wurtzite AlN (space group P63mc), Se on N's site, charge 0, spin 1/2, about Cs symmetry, nucleus: Al with 4 N at 1.86 to 1.90 Å, 4.96 Å from the atom with the most spin, mean of 2 alike; DD-PBE0 on HSE06 geometries (remark: the isotropic part lacks core polarization); isotropic ²⁷Al HFCC 39.9 MHz; axial part b of the aluminum-27 hyperfine interaction (A∥ = A_iso + 2b) 1.53 MHz
alpha-alumina, (Hᵢ + Ga_Al) complex, charge 0, spin 1/2, about C3 symmetry, nucleus: Al with 6 O at 1.85 to 1.98 Å, 3.67 Å from the atom with the most spin, mean of 3 alike, the higher in isotropic coupling's size of 2 such; HSE06 hybrid DFT (remark: this charge is never the stable one; the isotropic part lacks core polarization); isotropic ²⁷Al HFCC 4.88 MHz; axial part b of the aluminum-27 hyperfine interaction (A∥ = A_iso + 2b) 0.66 MHz